First-principles data

La4Y3ScSe8 in R-3m, No. 166 by r2SCAN+rVV10 => volume 25 Å³/atom
NaMn2Al5O12 in Pbam, No. 55 by r2SCAN+U => volume 10 Å³/atom
RbK3Np2Se6 in C2/m by r2SCAN+rVV10 => volume 31 Å³/atom
Sr2NbVO6 in I4/m by r2SCAN+U => volume 12 Å³/atom